Computed values

PBEsol run on HfTaSi (space group Ima2), (010) surface, 12.6 Å film finished: workfunction = 3.52 eV
PBE+rVV10L run on Ga2TaScAs2 (space group F222, No. 22), (110) surface, 8.8 Å slab finished: workfunction = 4.02 eV
r2SCAN+rVV10 run on 1T-TiSe2 (space group P-3m1, No. 164), atomically thin sheet, number of layers: 3 finished: workfunction = 5.51 eV
PBE run on NiMnP (space group Pnma, No. 62), (010) surface, 5.2 Å slab finished: workfunction = 4.60 eV